Simulation summary

- FeMnLi2O4 (space group P2, No. 3), -1% biaxial strain parallel to (001): DFT-PBEsol largest local spin magnetic moment μ_spin 3.680 Bohr magnetons
- Hf2CrN3 (space group C2/m), Immm order: DFT (LDA) net spin moment 0.35 μ_B/atom
- Sc2O2S (space group I4/mmm, No. 139): DFT-PBE ρ_calc 3.597 g/cm³, mean nearest-neighbour (NN) spacing 2.266 Å, unit-cell parameter a 3.569 Å, lattice parameter c 11.16 Å, ⟨d⟩ from the S site to its 22 NNs 3.319 Å
- ordered In0.75Ga0.25Te, freestanding sheet, isotropic in-plane strain of +4.5%: TPSS CBM effective mass 0.14 m_e
- In3Ga3P4Sb2 (space group P3m1): PET-OMat-S (machine-learned potential) modulus of rigidity (Hill average) 26.99 GPa, Hill Young's modulus E_H 69.11 GPa, second-order elastic constant C11 88.56 GPa, second-order elastic constant C12 32.11 GPa, second-order elastic constant C13 30.86 GPa, second-order elastic constant C33 108.8 GPa
- Sn4AgAu3 (space group Pmma, No. 51), lattice fixed to that of Au3CuSn4: DFT-PBEsol density of states within about 0.4 eV of the Fermi energy 0.354 states/eV per atom
- defect chalcopyrite Al2CdTe4 (space group I-4, No. 82): DFT-PBE ρ_calc 4.758 g/cm³, mean nearest-neighbour (NN) spacing 2.690 Å, unit-cell parameter a 6.287 Å, lattice parameter c 11.95 Å, ⟨d⟩ from the Al site to its 4 NNs 2.660 Å [measured: density = 5.1 g/cm³ (defect chalcopyrite, structure assignment uncertain), a = 6.011, c = 12.21 Å (defect chalcopyrite (uncertain), 298 K)]
- ordered In0.5GaAl0.5O3 (space group R3, No. 146): PBE+D3 CBM effective mass 0.23 m_e